Computed values

crystal, space group, functional, result
Sr11Mg2Si10, C2/m, r2SCAN meta-GGA, states at the Fermi level 0.14 per eV per atom
In3 Ir1 Mg3, "P6_3/mmc, No. 194", r2SCAN meta-GGA, width of hyperbolic range 0.00 eV; mean interband ε2 from 800 to 2500 nm 43